Cr3SnN (space group R-3m), -1% biaxial strain in the (11-20) plane / DFT-PBE / unit cell dimension c 6.796 Å / ρ_calc 7.835 g cm⁻³ / mean nearest-neighbor separation 2.129 Å / d_min(Cr–first shell) 1.959 Å / maximum distance from Cr to its first-shell neighbors 1.976 Å / out-of-plane strain ε_⊥ for the (11-20) orientation 0.707 %
ZnSnS2 (space group P4mm) / rev-vdW-DF2 (remark: doubtful) / unit cell dimension c 3.891 Å